DFT results

1. Cu occupying Al sites at a symmetric tilt boundary in CsCl-type NiAl (Σ = 5, boundary plane (210), tilt axis [001]), 2.73 solute atoms per nm²: r2SCAN + Landauer transport (remark: this method missed its lab check on pure metals' clean boundaries; may not be converged) excess specific resistance relative to the clean boundary 0.1 fΩ m², area-normalized resistance 0.917 fΩ m², average electron reflection coefficient 48.3 %, ballistic Landauer conductance per unit area 0.5264 ×10¹⁵ S/m²
2. Mg at the (11-23)[1-100] symmetric tilt boundary in hexagonal close-packed Ru, substituting for Ru, 1.21 solute atoms per nm²: LAK + Landauer transport (remark: the same calculation in r2SCAN missed its lab check on pure metals' clean boundaries; may not be converged) excess specific resistance relative to the clean boundary 0.013 fΩ m², area-normalized resistance 0.670 fΩ m², average electron reflection coefficient 54.0 %, ballistic Landauer conductance per unit area 0.8052 ×10¹⁵ S/m²
3. RuAl bicrystal (CsCl structure type) with Al atoms replaced by Mn at its Σ9 (221)[1-10] symmetric tilt boundary, 3.75 solute atoms per nm²: PBEsol + Landauer transport (remark: the same calculation in r2SCAN missed its lab check on pure metals' clean boundaries; the solute hardly binds there; the solute's site lies off the boundary plane; what a magnetic solute adds depends strongly on the functional; may not be converged) excess specific resistance relative to the clean boundary 0.309 fΩ m², area-normalized resistance 1.13 fΩ m², average electron reflection coefficient 60.9 %, ballistic Landauer conductance per unit area 0.5394 ×10¹⁵ S/m²
4. Cu at the Σ11 (113)[1-10] symmetric tilt grain boundary in fcc Al, substituting for Al, 2.52 solute atoms per nm²: LAK + Landauer transport (remark: the same calculation in r2SCAN missed its lab check on pure metals' clean boundaries; may not be converged) excess specific resistance relative to the clean boundary 0.047 fΩ m², area-normalized resistance 0.408 fΩ m², average electron reflection coefficient 36.5 %, ballistic Landauer conductance per unit area 0.8955 ×10¹⁵ S/m²